With rev-vdW-DF2, we obtain for the elementary step Mo(CO)6* + O* ⟶ Mo(CO)5* + CO2* on O-precovered Mo(110) at 4.6 O per nm² (simulation cell of 1.75 nm² in the surface plane) (remark: the barrier may be too high, as the path starts above the reactants' lowest state) a stretched Mo-C bond length in the TS geometry (bond breaking) of 3.35 Å, a transition-state C–O distance for the bond being formed of 1.64 Å, a magnitude of the imaginary frequency at the transition state in the rigid-slab approximation of 271 cm⁻¹, a Q_ads^TS (Bader, net) of -3.32 e and a ZPE correction to Ea,fwd of -0.02 eV.